r²SCAN+rVV10 predicts that a 2-atom Al cluster on Mo(110), with half a layer of O in threefold hollows (2×1) (lowest form found, including any reaction with the surface) (remark: it reacts with the surface, and a lower structure may well be missing) has a shortest intracluster Al–Al distance of 2.70 Å, a shortest distance to a surface O atom of 1.72 Å, an overall charge state of the cluster from Bader charge analysis of 2.99 e, a net spin magnetization of the cluster by Hirshfeld partitioning of 0.0 Bohr magnetons and an energy to detach the cluster from the support with its shape held frozen (positive if bound) of 6.33 eV.
r²SCAN+rVV10 predicts that a 3-atom Al cluster on β-Si$_3$N$_4$(10$\bar{1}$0) with 4.5 NH$_2$ and 4.5 NH per nm² (most stable isomer lying flat on the surface) (remark: the flat form isn't level) has a shortest intracluster Al–Al distance of 2.47 Å, a shortest distance to a surface N atom of 2.03 Å, a net spin magnetization of the cluster by Hirshfeld partitioning of 0.8 Bohr magnetons and an energy to detach the cluster from the support with its shape held frozen (positive if bound) of 2.59 eV.
DFT-PBEsol predicts that a 2-atom Al cluster on bare RuO2(110) (lowest heaped or upright form) (remark: the slab's magnetism may be an artefact; the heaped form may be barely stable, or a saddle) has a shortest intracluster Al–Al distance of 2.78 Å, a shortest distance to a surface O atom of 1.79 Å, an overall charge state of the cluster from Bader charge analysis of 1.70 e, a net spin magnetization of the cluster by Hirshfeld partitioning of 0.0 Bohr magnetons and an energy to detach the cluster from the support with its shape held frozen (positive if bound) of 4.82 eV.